{"compound": "CaAu2SiSe2Te2", "space_group": "C2", "method": "PET-OMAD-S+D3(BJ) (machine-learned potential)", "cell volume per atom [Å3/atom]": 24.4}
{"compound": "In2Al3AsBi4", "space_group": "R3m", "system": "on the lattice of In2Al3AsSb4", "method": "r²SCAN", "density of states within about 0.2 eV of the Fermi energy [states/eV per atom]": 0.040}
{"compound": "ZnAu2Pd", "space_group": "P4mm", "method": "PET-OMat-S (machine-learned potential)", "cell volume per atom [Å3/atom]": 16.3}
{"compound": "VZrCSi", "space_group": "P-3m1", "system": "on the lattice of TiVCSi", "method": "optB88-vdW", "calculated electronic band gap [eV]": 0.00}
{"compound": "W2VS4", "space_group": "C2/m", "method": "HSE", "calculated electronic band gap [eV]": 0.00}
{"compound": "AlNbZrC", "space_group": "P-3m1", "method": "r²SCAN", "300 K lattice-scattering resistivity in the basal plane [micro-ohm cm]": 33.17, "c-axis electron-phonon resistivity at 300 K [micro-ohm cm]": 59.05, "mean free path of electrons at 300 K [nm]": 7.311}
{"compound": "T′-CuLa2O4", "space_group": "I4/mmm", "system": "+3% biaxial strain in the (110) plane", "method": "HISS", "density of states within about 0.2 eV of the Fermi energy [states/eV per atom]": 0.082, "total energy per atom referenced to zero strain [meV atom⁻¹]": 23.73, "mean biaxial stress (tension positive) [GPa]": 8.530}
{"compound": "W4TaAl", "space_group": "Cmmm", "method": "GGA-PBEsol", "E_form [eV/atom]": 0.02}
{"compound": "Ge2Sn", "space_group": "I4_1/amd", "method": "r²SCAN", "cell volume per atom [Å3/atom]": 26.8}
{"compound": "MgScIrRh", "space_group": "F-43m", "method": "r²SCAN", "bulk modulus B0 [GPa]": 155}
{"compound": "Pt2HfCa", "space_group": "P4/mmm", "method": "LDA", "density of states within about 0.2 eV of the Fermi energy [states/eV per atom]": 0.539, "average band velocity magnitude at EF [10⁵ m/s]": 5.544}
{"compound": "BiInY6O2", "space_group": "Fm-3m", "method": "sX-LDA", "density of states within about 0.2 eV of the Fermi energy [states/eV per atom]": 0.838}
{"compound": "CdSbP", "space_group": "C2", "method": "HSE", "calculated direct gap Eg,dir [eV]": 1.306, "harmonic mean of the directional hole effective masses [m_0]": 0.179}
{"compound": "V2MgO6", "space_group": "C2/m", "method": "HSE", "remark": "doubtful: a label or description may not fit the structure that was computed", "calculated direct gap Eg,dir [eV]": 4.340}
{"compound": "InSc2YN4", "space_group": "I4/mmm", "method": "GGA-PBEsol", "electron band mass [m_0]": 0.30}
{"compound": "Ag8Pt", "space_group": "I4/mmm", "method": "GFN1-xTB (tight binding)", "lowest Γ-point phonon frequency excluding acoustic modes (imaginary reported as negative) [cm⁻¹]": 77.79}
{"compound": "GaAlSTe2", "space_group": "Cc", "method": "PBEsol+D3", "cell volume per atom [Å3/atom]": 27.1}
{"compound": "CaAs2N4", "space_group": "Cc", "method": "GGA-PBEsol", "bulk modulus B0 [GPa]": 72}
{"compound": "PbGe13", "space_group": "I-4m2", "method": "GGA-PBEsol", "density of states within about 0.4 eV of the Fermi energy [states/eV per atom]": 0.094, "isotropic shear modulus μ (Hill approximation) [GPa]": 37.02, "Hill Young's modulus EH [GPa]": 92.48, "second-order elastic constant C11 [GPa]": 111.3, "second-order elastic constant C12 [GPa]": 33.04, "second-order elastic constant C13 [GPa]": 41.63}
{"compound": "Fe8Co2GaSn", "space_group": "I4/mmm", "method": "PET-OMat-S (machine-learned potential)", "lowest Γ-point phonon frequency excluding acoustic modes (imaginary reported as negative) [cm⁻¹]": 110.8}
{"compound": "Cu2ZnSnSe3Te", "space_group": "Cm", "system": "-2.4% biaxial strain in the (001) plane", "method": "LDA", "calculated electronic band gap [eV]": 0.00}
{"compound": "Sn3ZnRu4La2", "space_group": "P-4m2", "method": "r²SCAN", "E_form [eV/atom]": -0.32}
{"compound": "Mn3Al2Sn", "space_group": "P-3m1", "method": "HSE", "remark": "doubtful: it relaxed to a cell whose proportions differ from the given one's by over 8%", "E_form [eV/atom]": 0.06}
{"compound": "InGaAl3N5", "space_group": "Imm2", "method": "r²SCAN+SOC", "remark": "doubtful: it includes the strain energy of another functional's geometry", "E_form [eV/atom]": -0.75}